First-principles data

We ran r2SCAN+D3(BJ) on a two-dimensional crystal of Ga2SeTe and found that its formation energy is -0.46 eV/atom.
When MoReW6 (P2/m) (1/1 superlattice) is calculated with r2SCAN, the calculated band gap is 0.00 eV.
When CdHgSe2 (P3m1) (4 + 4 superlattice) is calculated with PET-OMAD-S+D3(BJ) (machine-learned potential), the volume is 27.6 Å³/atom.
When Ag2CuLiTi4 (P4mm) (1/1 superlattice) is calculated with PBE, the volume is 16.7 Å³/atom.
We ran PBE on Fe2CuPtNi4 (P2/m) (2 + 2 superlattice) and found that its volume is 12.0 Å³/atom.
We ran LDA on CRu3Zr (Pm-3m) and found that its density of states within about 0.4 eV of the Fermi level is 0.354 states/eV per atom.
We ran rigid-ion Morse (force field) on MgO6SiSnZn (R3) (1/1 superlattice) and found that its shear modulus (Hill average) is 95.48 GPa, its Young's modulus (Hill average) is 249.2 GPa, its elastic constant C11 is 364.3 GPa, its elastic constant C12 is 143.4 GPa, its elastic constant C13 is 134.4 GPa and its elastic constant C33 is 361.1 GPa.
When a two-dimensional crystal of AsBiSe2Te is calculated with HSEsol (remark: doubtful), the ionization potential is 6.18 eV.
We ran r2SCAN+D3(BJ) on TaNbSeSTe2 (P3m1) (1 + 1 superlattice) and found that its density is 7.378 g/cm³, its mean distance to the nearest neighbour is 2.620 Å, its lattice constant a is 3.536 Å, its lattice constant c is 13.31 Å, its mean distance from S to its 3 nearest neighbours is 2.473 Å and its mean distance from Se to its 3 nearest neighbours is 2.588 Å.
When NiTc (P4/mmm) (1/1 superlattice) is calculated with PBE, the resistivity times mean free path, ρλ (along c) is 5.009 10⁻¹⁶ Ω m².
We ran HSE06 on a two-dimensional crystal of SSeZr (2L, θ = 180°, Se atop Zr) (remark: doubtful) and found that its ionization potential is 6.18 eV.
When In2MnNi (P4/mmm) is calculated with PET-OMat-S (machine-learned potential), the volume is 16.6 Å³/atom.